1. lithium hexafluorozirconate (Li$_{2}$ZrF$_{6}$) [P$\bar{3}$1m]: r²SCAN+rVV10, fully quasi-harmonic orientationally averaged coefficient of linear thermal expansion α$_{L}$ at room temperature from fully quasiharmonic r²SCAN calculations 22.8 ×10⁻⁶ K⁻¹
2. Gd2Th5O13 [P1]: r²SCAN, fully quasi-harmonic orientationally averaged coefficient of linear thermal expansion α$_{L}$ at room temperature from fully quasiharmonic r²SCAN calculations 8.9 ×10⁻⁶ K⁻¹
3. Li2BeF4 [Fd-3m]: r²SCAN+rVV10 orientationally averaged coefficient of linear thermal expansion α$_{L}$ at room temperature from fully quasiharmonic r²SCAN calculations 24.4 ×10⁻⁶ K⁻¹, absolute ratio of negative- to positive-Grüneisen mode contributions to thermal expansion at room temperature, calculated with r²SCAN 0.0 %
4. LiTaMoO$_{6}$ [P$\bar{4}$2$_{1}$m]: DFT-r2SCAN orientationally averaged coefficient of linear thermal expansion α$_{L}$ at room temperature from fully quasiharmonic r²SCAN calculations 7.1 ×10⁻⁶ K⁻¹, magnitude of negative relative to positive mode contributions to the thermal expansion coefficient at room temperature (r2SCAN) 3 %